## Cr<sub>4</sub>O(PO<sub>4</sub>)<sub>2</sub> [P2<sub>1</sub>/c]
r2SCAN+U results
bulk modulus: 105 GPa

## Hg2SnSiAs4 [I-4]
r²SCAN results
bulk modulus: 60 GPa

## Li<sub>2</sub>MgGeS<sub>4</sub> [I-4]
r²SCAN results
bulk modulus: 42 GPa

## Ag<sub>2</sub>CdGeSe<sub>4</sub> [Pc]
r2SCAN+rVV10 results
bulk modulus: 51 GPa

## ZnGaAlS<sub>4</sub> [I-4]
r²SCAN results
bulk modulus: 51 GPa

## modified spinel Mg<sub>2</sub>SiO<sub>4</sub>
r²SCAN results
bulk modulus: 172 GPa
lab value: bulk modulus 170.2 GPa (wadsleyite, polycrystal, adiabatic, anhydrous, resonance ultrasound spectroscopy)

## Sc<sub>2</sub>SbI<sub>2</sub> [R-3m]
r2SCAN+D4 results
bulk modulus: 25 GPa

## SrAl12O19 [P63/mmc]
r2SCAN+rVV10 results
bulk modulus: 222 GPa

## ScTi<sub>5</sub>N<sub>6</sub> [C2/m]
r²SCAN results
bulk modulus: 281 GPa

## Nd4O4Se3 [Amm2]
r2SCAN+rVV10 results
bulk modulus: 91 GPa

## Sr5Si2N6 [C2/c]
r²SCAN results
bulk modulus: 90 GPa

## La<sub>2</sub>I<sub>3</sub>Cl<sub>3</sub> [Cm]
r²SCAN results
bulk modulus: 14 GPa